Within r²SCAN, Os11IrSi12 in P4/mmm is found to have an energy of formation of -0.35 eV per atom.

rhombohedral AgAlBe3O5 in R3m, No. 160 (temperature: 300) was studied in HSE, where its share of the heat-carrying phonons' scattering that is by four-phonon collisions at 300 K by the Boltzmann equation in HSE06 equals 6.0 % and its free path beyond which half of the heat is carried at 300 K by the Boltzmann equation in HSE06 equals 37.1 nm.